When tetragonal tin(100) deposited on tetragonal silver gallium selenide (101) is calculated with r²SCAN+rVV10 with HSE06 band edges (remark: this method failed a lab check: a barrier's change between two metals on one substrate), the φ$_{Bn}$ is 0.42 eV and the φ$_{Bp}$ is 0.97 eV.